First-principles data

* lanthanum cobalt aluminum silicide La₃CoAl₃Si₂, film with its surfaces parallel to the (101̄0) planes, thickness ≈ 12 Å, indices referred to the ordered cell, Sc substituted for the outermost La: DFT-PBEsol density of electronic states g(E) within roughly 0.2 eV on either side of the Fermi level 0.579 states/eV per atom
* BaFe2H6 in P6/mmm: DFT (r2SCAN) density of electronic states g(E) within roughly 0.2 eV on either side of the Fermi level 0.180 states/eV per atom, spin polarization near EF -50.35 %, max. atomic spin moment ms 2.367 μB
* La-V-Sn compound LaV₆Sn₆ in P6/mmm, (101̄1) surface, 12.7 Å thick layer: DFT-PBEsol density of electronic states g(E) within roughly 0.2 eV on either side of the Fermi level 0.715 states/eV per atom
* TaBa₂S₂Se₂ in I4/mmm: DFT (r2SCAN) density of electronic states g(E) within roughly 0.2 eV on either side of the Fermi level 0.490 states/eV per atom
* Heusler GaMnCo₂ in Fm3̄m: vdW-DF-cx density of electronic states g(E) within roughly 0.2 eV on either side of the Fermi level 0.551 states/eV per atom, mean magnitude of the group velocity on the Fermi surface 1.887 10⁵ m/s, spin polarization near EF 77.97 %, max. atomic spin moment ms 2.556 μB; vs expt.: ordered moment 3 μB (L21, for Mn)
* Sc-Ti-Fe compound ScTi₂Fe₃ in P4/mmm: DFT-PBEsol density of electronic states g(E) within roughly 0.2 eV on either side of the Fermi level 0.762 states/eV per atom, arithmetic mean of the Voigt and Reuss shear moduli 84.53 GPa, Hill-averaged Young's modulus 218.7 GPa, C11 347.3 GPa, C12 95.10 GPa, C13 93.36 GPa
* lanthanum gold germanide LaAuGe, film with its surfaces parallel to the (112̄0) planes, thickness ≈ 9 Å, indices referred to the ordered cell, Cd substituted for the outermost Au: hybrid DFT (HSE06) density of electronic states g(E) within roughly 0.2 eV on either side of the Fermi level 0.808 states/eV per atom
* RhPt8Pd2 in C2/m, (100) surface, 6.8 Å film: r2SCAN+SOC density of electronic states g(E) within roughly 0.2 eV on either side of the Fermi level 1.476 states/eV per atom
* Sn2S3Te in Pmc21, sheet, 2 layers: TM density of electronic states g(E) within roughly 0.2 eV on either side of the Fermi level 0.107 states/eV per atom
* GdRu2B2 in Fddd, (010) surface, 4.4 Å film: DFT-PBEsol density of electronic states g(E) within roughly 0.2 eV on either side of the Fermi level 0.750 states/eV per atom, spin polarization near EF -4.15 %, max. atomic spin moment ms 6.913 μB
* platinum nickel germanide PtNi₂Ge₄ in R3̄m, (0001) surface, 16.9 Å thick layer: DFT (r2SCAN) density of electronic states g(E) within roughly 0.2 eV on either side of the Fermi level 0.333 states/eV per atom
* TaNiGa, (110) film, about 12 Å thick, with Al for the outermost Ga: DFT (r2SCAN) density of electronic states g(E) within roughly 0.2 eV on either side of the Fermi level 0.555 states/eV per atom